Q: What does DFT-r2SCAN give for the GaTaSi(010) surface in No. 63 (remark: on (010), next to Si and Ta)?
A: The energy of dissociatively adsorbed H2 with adjacent fragments, using the r²SCAN functional is 0.05 eV.

Q: What does HSE06, as a correction to r2SCAN give for the wolframite-type scandium niobate(010) surface?
A: The EA (HSE06) is 2.83 eV and the ionisation energy (IE) of the most stable crystal face calculated with HSE06 is 8.03 eV.

Q: What does derived from HSE06, and from the study of doping limits (r2SCAN, against HSE06's band edges) give for AlMg14CuO16 in No. 47?
A: The energy span from the hole-doping limit to the electron-doping limit is -1.26 eV.

Q: What does r2SCAN+rVV10, against HSE06's band edges give for a H interstitial defect in Be4CdTe5 in No. 44?
A: The donor level below the CBM is 1.76 eV, the acceptor level position above E_v is 0.57 eV, the deepest defect energy level (above the VBM or below the CBM, whichever is closer) is 0.57 eV and the formation energy of interstitial H⁺ with the Fermi level at the valence band maximum is 1.48 eV.